{"formula": "Au3Cu3Ga", "sg": "P63/m", "xc": "GGA-PBEsol", "average DOS within approximately ±0.4 eV of the Fermi level [states/eV per atom]": 0.290}
{"formula": "Cd3Hg3S4Se2", "sg": "P3m1", "xc": "HSE06", "calculated energy separation between the highest filled and lowest empty states [eV]": 0.680}
{"formula": "Sr2AgGa", "sg": "Amm2", "case": "(010) surface, 4.5 Å film", "xc": "HSE06", "remark": "doubtful", "average DOS within approximately ±0.2 eV of the Fermi level [states/eV per atom]": 0.499}
{"formula": "Pt7Zn2", "sg": "P-31m", "xc": "GGA-PBEsol", "average DOS within approximately ±0.4 eV of the Fermi level [states/eV per atom]": 0.711, "G_VRH [GPa]": 79.45, "aggregate Young's modulus Y (VRH) [GPa]": 215.7, "elastic stiffness coefficient c11 [GPa]": 387.4, "elastic stiffness coefficient c12 [GPa]": 184.9, "elastic stiffness coefficient c13 [GPa]": 186.1}